Simulation summary

[HSE] threefold-coordinated Ge (three Ge neighbours) with added OH, close to the interface of GeO2 on Ge(001), 0.8 Å into the Ge from interface 1 (remark: one site in one model; shallow levels aren't counted; a lower structure may be missing): charge state of lowest formation energy over the whole Ge band gap = 0.00 e